First-principles data

Pt$_{4}$RuLa$_{7}$ in Cm
functional: PBEsol
near-Fermi-level density of states (DOS, window half-width ≈ 0.4 eV): 0.741 states/eV per atom